Calculated properties

With DFT-r2SCAN, we obtain for a Ga atom (bonded to 5 O; 3.36 Å from the defect) (the lower in shift of 2 such) at an O vacancy holding one H (charge -1; as H on metal; the missing O was bonded to 2 In and 2 Ga; nearest metals In at 1.8 Å, Ga at 2.0 Å, In at 2.1 Å, Ga at 2.5 Å and Ga at 3.7 Å) in amorphous In-Ga-O with In:Ga = 1:2 (remark: not checked against measurements; a learned potential made the glass; metals trap two of the electrons, and in HSE06 such forms are almost never as stable as charge +1; without the cell's charged background, about 0.2 eV higher per unit of positive charge; with the core hole its sign may differ) an initial-state chemical shift of the Ga 1s binding energy from its mean in the defect-free film of -0.34 eV and an initial-state Ga 1s core-level shift (CLS) from the same atom's binding energy in the pristine structure of -0.01 eV.
With DFT-r2SCAN, we obtain for a Ga atom (bonded to 4 O; 3.39 Å from the defect) at two interstitial H from a split H2 (charge 0; as one H on metal and a hydroxyl; the metals nearest to either H are Zn at 1.7 Å, In at 2.1 Å, Zn at 2.5 Å, Zn at 2.5 Å and In at 2.7 Å) in a-InGaZnO4 model prepared by cooling at 270 K/ps (remark: not checked against measurements; a learned potential made the glass; with the core hole its sign may differ) an initial-state chemical shift of the Ga 1s binding energy from its mean in the defect-free film of -0.21 eV and an initial-state Ga 1s core-level shift (CLS) from the same atom's binding energy in the pristine structure of -0.14 eV.
With DFT-r2SCAN, we obtain for a Ga atom (bonded to 5 O; 3.57 Å from the defect) at an O vacancy holding one H (charge +1; as H on metal; the missing O was bonded to 3 Ga; nearest metals Ga at 1.8 Å, Ga at 1.8 Å, Ga at 2.0 Å, Zn at 2.9 Å and Ga at 3.0 Å) in amorphous Ga-Zn oxide (Ga:Zn = 5:1) (remark: not checked against measurements; a learned potential made the glass; without the cell's charged background, about 0.2 eV higher per unit of positive charge; with the core hole its sign may differ) an initial-state chemical shift of the Ga 1s binding energy from its mean in the defect-free film of 0.01 eV and an initial-state Ga 1s core-level shift (CLS) from the same atom's binding energy in the pristine structure of 0.06 eV.
Calculations on a Ga atom (bonded to 4 O; 2.64 Å from the defect) at interstitial H (charge +1; as a hydroxyl; nearest metals In at 2.5 Å, In at 2.6 Å, Ga at 2.6 Å, In at 3.0 Å and In at 3.3 Å) in amorphous In-Ga-O with In:Ga = 2:1 with DFT-r2SCAN (remark: not checked against measurements; a learned potential made the glass; without the cell's charged background, about 0.2 eV higher per unit of positive charge; with the core hole its sign may differ) yield an initial-state chemical shift of the Ga 1s binding energy from its mean in the defect-free film of -0.28 eV and an initial-state Ga 1s core-level shift (CLS) from the same atom's binding energy in the pristine structure of 0.07 eV.
With DFT-r2SCAN, we obtain for a Ga atom (bonded to 4 O; 3.68 Å from the defect) at interstitial H (charge -1; as H on metal; nearest metals Ga at 1.6 Å, Ga at 1.9 Å, Ga at 2.6 Å, Ga at 2.9 Å and Ga at 3.0 Å) in amorphous In-Ga-O with In:Ga = 1:5 (remark: not checked against measurements; a learned potential made the glass; usually not the lowest form at this charge; without the cell's charged background, about 0.2 eV higher per unit of positive charge; with the core hole its sign may differ) an initial-state chemical shift of the Ga 1s binding energy from its mean in the defect-free film of 0.56 eV and an initial-state Ga 1s core-level shift (CLS) from the same atom's binding energy in the pristine structure of -0.06 eV.
Calculations on a Ga atom (bonded to 4 O; 2.82 Å from the defect) at an O vacancy holding one H (charge +1; as H on metal; the missing O was bonded to 2 Ga and 1 Zn; nearest metals Ga at 1.8 Å, Zn at 2.0 Å, Ga at 2.8 Å, Ga at 3.5 Å and Ga at 3.6 Å) in amorphous Ga-Zn oxide (Ga:Zn = 1:1) with DFT-r2SCAN (remark: not checked against measurements; a learned potential made the glass; without the cell's charged background, about 0.2 eV higher per unit of positive charge; with the core hole its sign may differ) yield an initial-state chemical shift of the Ga 1s binding energy from its mean in the defect-free film of 0.72 eV and an initial-state Ga 1s core-level shift (CLS) from the same atom's binding energy in the pristine structure of 0.30 eV.
With DFT-r2SCAN, we obtain for a Ga atom (bonded to 4 O; 3.86 Å from the defect) at an O vacancy holding one H (charge -1; as H on metal; the missing O was bonded to 2 Ga and 1 Zn; nearest metals Zn at 1.6 Å, Ga at 1.7 Å, Ga at 1.9 Å, Ga at 3.2 Å and Ga at 3.2 Å) in In-Ga-Zn oxide (amorphous, 1:4:1 metal atomic ratio) (remark: not checked against measurements; a learned potential made the glass; metals trap two of the electrons, and in HSE06 such forms are almost never as stable as charge +1; without the cell's charged background, about 0.2 eV higher per unit of positive charge; with the core hole its sign may differ) an initial-state chemical shift of the Ga 1s binding energy from its mean in the defect-free film of 0.26 eV and an initial-state Ga 1s core-level shift (CLS) from the same atom's binding energy in the pristine structure of -0.09 eV.
Calculations on a Ga atom (bonded to 5 O; 3.96 Å from the defect) at an O vacancy (charge 0; the missing O was bonded to 1 In and 2 Ga; nearest metals Ga at 1.6 Å, Ga at 1.6 Å, In at 2.3 Å, Ga at 3.5 Å and Ga at 3.8 Å) in In-Ga-Zn oxide (amorphous, 2:3:1 metal atomic ratio) with DFT-r2SCAN (remark: not checked against measurements; a learned potential made the glass; with the core hole its sign may differ) yield an initial-state chemical shift of the Ga 1s binding energy from its mean in the defect-free film of -0.27 eV and an initial-state Ga 1s core-level shift (CLS) from the same atom's binding energy in the pristine structure of 0.14 eV.
With DFT-r2SCAN, we obtain for a Ga atom (bonded to 4 O; 3.49 Å from the defect) at interstitial H (charge -1; as H on metal; nearest metals Ga at 1.6 Å, Ga at 2.0 Å, Ga at 2.5 Å, Ga at 3.1 Å and Zn at 3.4 Å) in amorphous Ga-Zn-O with Ga:Zn = 2:1 (remark: not checked against measurements; a learned potential made the glass; usually not the lowest form at this charge; without the cell's charged background, about 0.2 eV higher per unit of positive charge; with the core hole its sign may differ) an initial-state chemical shift of the Ga 1s binding energy from its mean in the defect-free film of 0.13 eV and an initial-state Ga 1s core-level shift (CLS) from the same atom's binding energy in the pristine structure of 0.01 eV.
With DFT-r2SCAN, we obtain for a Ga atom (bonded to 6 O; to 5 O without the defect; 3.67 Å from the defect) at an O vacancy with one H 2.4 Å away (charge -1; as H on metal; the missing O was bonded to 3 Ga; the metals nearest to the vacant site are Ga at 1.4 Å, Zn at 2.0 Å, Ga at 2.3 Å, Zn at 3.0 Å and Ga at 3.2 Å) in amorphous In-Ga-Zn oxide (In:Ga:Zn = 1:2:1) (remark: not checked against measurements; a learned potential made the glass; metals trap two of the electrons, and in HSE06 such forms are almost never as stable as charge +1; without the cell's charged background, about 0.2 eV higher per unit of positive charge; with the core hole its sign may differ) an initial-state chemical shift of the Ga 1s binding energy from its mean in the defect-free film of -0.14 eV and an initial-state Ga 1s core-level shift (CLS) from the same atom's binding energy in the pristine structure of -0.03 eV.
With DFT-r2SCAN, we obtain for a Ga atom (bonded to 4 O; 3.15 Å from the defect) at interstitial H (charge -1; as a hydroxyl; nearest metals Ga at 2.4 Å, Ga at 2.6 Å, Ga at 2.8 Å, Ga at 2.8 Å and Ga at 2.9 Å) in glassy Ga2O3 (remark: not checked against measurements; a learned potential made the glass; metals trap two of the electrons; without the cell's charged background, about 0.2 eV higher per unit of positive charge; with the core hole its sign may differ) an initial-state chemical shift of the Ga 1s binding energy from its mean in the defect-free film of 0.12 eV and an initial-state Ga 1s core-level shift (CLS) from the same atom's binding energy in the pristine structure of 0.10 eV.
With DFT-r2SCAN, we obtain for a Ga atom (with a share of the trapped electrons; neighbours O at 1.92, 1.94 and 1.96 Å; nearest metal In at 2.70 Å; 2.84 Å from the defect) at an O vacancy holding one H (charge -1; as H on metal; the missing O was bonded to 1 In and 2 Ga; nearest metals Ga at 1.8 Å, In at 2.4 Å, Ga at 2.8 Å, In at 3.4 Å and Ga at 3.5 Å) in In-Ga-Zn oxide (amorphous, 3:2:1 metal atomic ratio) (remark: not checked against measurements; a learned potential made the glass; it may ionize in a larger cell; metals trap two of the electrons, and in HSE06 such forms are almost never as stable as charge +1; without the cell's charged background, about 0.2 eV higher per unit of positive charge; with the core hole its sign may differ) an initial-state chemical shift of the Ga 1s binding energy from its mean in the defect-free film of 0.00 eV and an initial-state Ga 1s core-level shift (CLS) from the same atom's binding energy in the pristine structure of -0.04 eV.